Compound	Space group	Method	Result
HfTi₅Rh₆	Immm, orthorhombic	DFT-r2SCAN	number of electrons in occupied 5d states per Hf atom 3.0; hafnium 5d band centre (filled states only, Fermi level at zero) -2.64 eV; number of electrons in occupied 3d states per Ti atom 2.8; titanium 3d band centre (filled states only, Fermi level at zero) -2.45 eV; number of electrons in occupied 4d states per Rh atom 8.3; rhodium 4d band centre (filled states only, Fermi level at zero) -3.28 eV
BaFeZnGa₂	P4/mmm, tetragonal	DFT-r2SCAN	number of electrons in occupied 4s states per Ga atom 1.5; gallium 4s band centre (filled states only, Fermi level at zero) -6.02 eV; number of electrons in occupied 4p states per Ga atom 2.5; gallium 4p band centre (filled states only, Fermi level at zero) -2.28 eV
Ag₃NbI₂F₆	C2/m, monoclinic	DFT-r2SCAN	number of electrons in occupied 2p states per F atom 5.5; mean energy of the filled fluorine 2p states measured from the valence band edge -4.78 eV
CaPd₅Bi₂	Immm, orthorhombic	DFT-r2SCAN	number of electrons in occupied 4d states per Pd atom 9.5; palladium 4d band centre (filled states only, Fermi level at zero) -2.75 eV; number of electrons in occupied 6s states per Bi atom 1.8; bismuth 6s band centre (filled states only, Fermi level at zero) -11.19 eV; number of electrons in occupied 6p states per Bi atom 3.2; bismuth 6p band centre (filled states only, Fermi level at zero) -3.49 eV
GdNiBi	F-43m	DFT-r2SCAN	number of electrons in occupied 6s states per Bi atom 1.6; mean energy of the filled bismuth 6s states measured from the valence band edge -11.33 eV; number of electrons in occupied 6p states per Bi atom 3.6; mean energy of the filled bismuth 6p states measured from the valence band edge -3.05 eV
C₈H₂₁O₄PS	P1̄, triclinic	r2SCAN+rVV10	number of electrons in occupied 2p states per C atom 3.3; mean energy of the filled carbon 2p states measured from the valence band edge -4.06 eV; number of electrons in occupied 1s states per H atom 0.7; mean energy of the filled hydrogen 1s states measured from the valence band edge -4.80 eV; number of electrons in occupied 3p states per P atom 2.2; mean energy of the filled phosphorus 3p states measured from the valence band edge -4.43 eV
Zr₂MoIn	P4/mmm, tetragonal	DFT-r2SCAN	number of electrons in occupied 4d states per Zr atom 3.0; zirconium 4d band centre (filled states only, Fermi level at zero) -1.72 eV; number of electrons in occupied 4d states per Mo atom 5.4; molybdenum 4d band centre (filled states only, Fermi level at zero) -1.53 eV; number of electrons in occupied 5s states per In atom 1.1; indium 5s band centre (filled states only, Fermi level at zero) -6.04 eV
Rb4YNp3S8	R-3m	r2SCAN+rVV10	number of electrons in occupied 3p states per S atom 4.8; mean energy of the filled sulfur 3p states measured from the valence band edge -3.28 eV
Nb₂Te₃	C2/m, monoclinic	r2SCAN+rVV10	number of electrons in occupied 4d states per Nb atom 4.4; niobium 4d band centre (filled states only, Fermi level at zero) -2.36 eV; number of electrons in occupied 5s states per Te atom 1.7; tellurium 5s band centre (filled states only, Fermi level at zero) -11.70 eV; number of electrons in occupied 5p states per Te atom 4.2; tellurium 5p band centre (filled states only, Fermi level at zero) -3.45 eV
CaCo₂(P₂O₇)₂	P1, triclinic	r2SCAN+U	number of electrons in occupied 3d states per Co atom 6.7; mean energy of the filled cobalt 3d states measured from the valence band edge -4.87 eV; number of electrons in occupied 3p states per P atom 1.1; mean energy of the filled phosphorus 3p states measured from the valence band edge -5.43 eV; number of electrons in occupied 2p states per O atom 5.1; mean energy of the filled oxygen 2p states measured from the valence band edge -2.98 eV
Sc4Zn3Sn	R-3m	DFT-r2SCAN	number of electrons in occupied 5p states per Sn atom 3.5; tin 5p band centre (filled states only, Fermi level at zero) -2.88 eV
Ni₂SnGe	P6̄m2, hexagonal	DFT-r2SCAN	number of electrons in occupied 3d states per Ni atom 8.9; nickel 3d band centre (filled states only, Fermi level at zero) -2.20 eV; number of electrons in occupied 5s states per Sn atom 1.5; tin 5s band centre (filled states only, Fermi level at zero) -7.60 eV; number of electrons in occupied 5p states per Sn atom 2.7; tin 5p band centre (filled states only, Fermi level at zero) -3.57 eV
Y₄Ni₂Ag₅	P2/m, monoclinic	DFT-r2SCAN	number of electrons in occupied 4d states per Y atom 2.2; yttrium 4d band centre (filled states only, Fermi level at zero) -2.21 eV; number of electrons in occupied 3d states per Ni atom 8.9; nickel 3d band centre (filled states only, Fermi level at zero) -1.95 eV; number of electrons in occupied 4d states per Ag atom 9.8; silver 4d band centre (filled states only, Fermi level at zero) -5.17 eV
CoPt₃	R3̄m, rhombohedral	DFT-r2SCAN	number of electrons in occupied 3d states per Co atom 7.6; cobalt 3d band centre (filled states only, Fermi level at zero) -2.69 eV; number of electrons in occupied 5d states per Pt atom 9.0; platinum 5d band centre (filled states only, Fermi level at zero) -3.50 eV
NiRh₄IrGa₂	P4/mmm, tetragonal	DFT-r2SCAN	number of electrons in occupied 4s states per Ga atom 1.2; gallium 4s band centre (filled states only, Fermi level at zero) -7.57 eV; number of electrons in occupied 4p states per Ga atom 2.2; gallium 4p band centre (filled states only, Fermi level at zero) -4.27 eV
Zr₄Ti₂C₃Sb₃	C2/c, monoclinic	DFT-r2SCAN	number of electrons in occupied 4d states per Zr atom 3.0; number of electrons in occupied 3d states per Ti atom 2.8; titanium 3d band centre (filled states only, Fermi level at zero) -2.40 eV; number of electrons in occupied 2p states per C atom 3.3; carbon 2p band centre (filled states only, Fermi level at zero) -3.41 eV; number of electrons in occupied 5s states per Sb atom 1.6
NiPu₂HfS₅	Cmc2₁, orthorhombic	DFT-r2SCAN	number of electrons in occupied 3d states per Ni atom 8.8; nickel 3d band centre (filled states only, Fermi level at zero) -1.91 eV; number of electrons in occupied 6d states per Pu atom 2.1; number of electrons in occupied 5f states per Pu atom 5.4; plutonium 5f band centre (filled states only, Fermi level at zero) -1.06 eV; number of electrons in occupied 5d states per Hf atom 2.8
LaIrIn₂Bi	P4/mmm, tetragonal	r2SCAN+rVV10	number of electrons in occupied 5d states per La atom 2.0; lanthanum 5d band centre (filled states only, Fermi level at zero) -2.63 eV; number of electrons in occupied 4f states per La atom 0.3; lanthanum 4f band centre (filled states only, Fermi level at zero) -1.62 eV; number of electrons in occupied 5d states per Ir atom 8.1; iridium 5d band centre (filled states only, Fermi level at zero) -2.71 eV
C16H15N3S2	P-1	r2SCAN+rVV10	number of electrons in occupied 3p states per S atom 4.1; mean energy of the filled sulfur 3p states measured from the valence band edge -2.16 eV
SrRh6SiAs3	P-6m2	DFT-r2SCAN	number of electrons in occupied 4p states per As atom 3.5; arsenic 4p band centre (filled states only, Fermi level at zero) -4.66 eV
BaCuGaGe₂	I4̄m2, tetragonal	DFT-r2SCAN	number of electrons in occupied 4p states per Ga atom 2.2; gallium 4p band centre (filled states only, Fermi level at zero) -4.55 eV; number of electrons in occupied 4s states per Ge atom 1.4; germanium 4s band centre (filled states only, Fermi level at zero) -8.84 eV; number of electrons in occupied 4p states per Ge atom 3.2; germanium 4p band centre (filled states only, Fermi level at zero) -3.13 eV
Cs₄CdP₂	R3̄m, rhombohedral	r2SCAN+rVV10	number of electrons in occupied 5p states per Cs atom 6.0; mean energy of the filled cesium 5p states measured from the valence band edge -9.56 eV; number of electrons in occupied 4d states per Cd atom 9.9; mean energy of the filled cadmium 4d states measured from the valence band edge -8.55 eV; number of electrons in occupied 3p states per P atom 4.7; mean energy of the filled phosphorus 3p states measured from the valence band edge -0.81 eV
Na₅Au₃	I4/mcm, tetragonal	DFT-r2SCAN	number of electrons in occupied 5d states per Au atom 9.9; gold 5d band centre (filled states only, Fermi level at zero) -4.14 eV
smithite (AgAsS₂)	-	DFT-r2SCAN	number of electrons in occupied 4d states per Ag atom 9.9; mean energy of the filled silver 4d states measured from the valence band edge -3.06 eV; number of electrons in occupied 4s states per As atom 1.8; mean energy of the filled arsenic 4s states measured from the valence band edge -10.42 eV; number of electrons in occupied 4p states per As atom 2.7; number of electrons in occupied 3p states per S atom 4.6
Cs₃CoCl₇	P2₁/c, monoclinic	r2SCAN+U+rVV10	number of electrons in occupied 5p states per Cs atom 6.0; mean energy of the filled cesium 5p states measured from the valence band edge -6.19 eV; number of electrons in occupied 3d states per Co atom 7.2; mean energy of the filled cobalt 3d states measured from the valence band edge -3.79 eV; number of electrons in occupied 3p states per Cl atom 5.5; mean energy of the filled chlorine 3p states measured from the valence band edge -1.56 eV
La₂Zn	C2/m, monoclinic	DFT-r2SCAN	number of electrons in occupied 5d states per La atom 2.5; lanthanum 5d band centre (filled states only, Fermi level at zero) -1.07 eV; number of electrons in occupied 4f states per La atom 0.1; lanthanum 4f band centre (filled states only, Fermi level at zero) -0.72 eV; number of electrons in occupied 3d states per Zn atom 9.9; zinc 3d band centre (filled states only, Fermi level at zero) -7.20 eV
CoSnTeO₆	P3̄1c, trigonal	r2SCAN+U	number of electrons in occupied 5s states per Te atom 0.7; mean energy of the filled tellurium 5s states measured from the valence band edge -9.75 eV; number of electrons in occupied 5p states per Te atom 1.2; mean energy of the filled tellurium 5p states measured from the valence band edge -5.56 eV; number of electrons in occupied 2p states per O atom 5.0; mean energy of the filled oxygen 2p states measured from the valence band edge -2.79 eV
URh₂B₂C	I4/mmm, tetragonal	DFT-r2SCAN	number of electrons in occupied 6d states per U atom 2.3; uranium 6d band centre (filled states only, Fermi level at zero) -3.63 eV; number of electrons in occupied 5f states per U atom 2.8; uranium 5f band centre (filled states only, Fermi level at zero) -1.01 eV; number of electrons in occupied 4d states per Rh atom 8.1; rhodium 4d band centre (filled states only, Fermi level at zero) -3.17 eV
BaZrMoN4	P21/m	DFT-r2SCAN	number of electrons in occupied 5p states per Ba atom 6.0; mean energy of the filled barium 5p states measured from the valence band edge -11.90 eV; number of electrons in occupied 4d states per Zr atom 2.0; mean energy of the filled zirconium 4d states measured from the valence band edge -2.83 eV; number of electrons in occupied 4d states per Mo atom 3.9; mean energy of the filled molybdenum 4d states measured from the valence band edge -3.74 eV
La₆Sb₂TeS₃	C2/m, monoclinic	r2SCAN+rVV10	number of electrons in occupied 5d states per La atom 2.1; number of electrons in occupied 4f states per La atom 0.2; lanthanum 4f band centre (filled states only, Fermi level at zero) -2.15 eV; number of electrons in occupied 5s states per Sb atom 1.5; antimony 5s band centre (filled states only, Fermi level at zero) -9.11 eV; number of electrons in occupied 5p states per Sb atom 3.7
Cs₆AgCl₅	C2/m, monoclinic	r2SCAN+rVV10	number of electrons in occupied 5p states per Cs atom 6.0; mean energy of the filled cesium 5p states measured from the valence band edge -8.44 eV; number of electrons in occupied 4d states per Ag atom 10; mean energy of the filled silver 4d states measured from the valence band edge -2.77 eV; number of electrons in occupied 3p states per Cl atom 5.8; mean energy of the filled chlorine 3p states measured from the valence band edge -2.85 eV
Cs₂MgU₂S₆	C2/m, monoclinic	r2SCAN+rVV10	number of electrons in occupied 5p states per Cs atom 6.0; cesium 5p band centre (filled states only, Fermi level at zero) -9.52 eV; number of electrons in occupied 6d states per U atom 2.4; number of electrons in occupied 5f states per U atom 2.9; uranium 5f band centre (filled states only, Fermi level at zero) -1.21 eV; number of electrons in occupied 3p states per S atom 4.7